{"formula": "hexagonal Co3Pd", "sg": "#194", "xc": "r2SCAN meta-GGA", "unscreened plasma energy of free electrons [eV]": 6.05, "least unscreened plasma energy over polarisations [eV]": 5.92, "plasmonic quality −ε1/ε2 at 633 nm": 0.40, "sunlight absorbed by an opaque piece [%]": 31, "daylight through a 10 nm film [%]": 14, "width of hyperbolic range [eV]": 0.00}
{"formula": "tetragonal CuIn2Se4", "sg": "#82", "xc": "r²SCAN+rVV10", "absorption of a small sphere in water (400 to 700 nm) [μm²/μm³]": 5.2, "absorption of a small sphere in water (700 to 1350 nm) [μm²/μm³]": 14}
{"formula": "tetragonal Nb5Ga2Ge", "sg": "#140", "xc": "r2SCAN meta-GGA", "electrons per atom (filled shells, Ge 4s)": 1.2, "band centre from the Fermi level (filled shells, Ge 4s) [eV]": -9.81, "electrons per atom (filled shells, Ge 4p)": 2.8, "band centre from the Fermi level (filled shells, Ge 4p) [eV]": -4.01}
{"formula": "monoclinic RhSi3P3", "sg": "#4", "xc": "r2SCAN meta-GGA", "energy above hull [meV/atom]": 26, "cohesive energy [eV/atom]": 4.70, "density [g/cm³]": 4.00}
{"formula": "orthorhombic Ca2MgSb2", "sg": "#36", "xc": "r²SCAN+rVV10 shifted to the HSE06 gap", "refractive index at 589 nm (along a)": 3.71, "refractive index at 589 nm (along b)": 3.84, "refractive index at 589 nm (along c)": 3.62}
{"formula": "monoclinic La3Rh4Ge2", "sg": "#12", "xc": "r2SCAN meta-GGA", "mean Bader charge (La) [e]": 1.48, "mean Bader charge (Rh) [e]": -0.98, "mean Bader charge (Ge) [e]": -0.26}
{"formula": "Rb4MnPu3S8", "sg": "R-3m", "xc": "r²SCAN+rVV10", "nearest neighbours (Mn–S) [Å]": 2.70, "nearest neighbours (Pu–S) [Å]": 2.77, "nearest neighbours (Rb–S) [Å]": 3.27}
{"formula": "orthorhombic La2NiPt", "sg": "#38", "xc": "r2SCAN meta-GGA", "electrons per atom (filled shells, La 5d)": 2.2, "band centre from the Fermi level (filled shells, La 5d) [eV]": -2.30, "electrons per atom (filled shells, La 4f)": 0.2, "band centre from the Fermi level (filled shells, La 4f) [eV]": -2.02, "electrons per atom (filled shells, Ni 3d)": 8.9, "band centre from the Fermi level (filled shells, Ni 3d) [eV]": -1.60}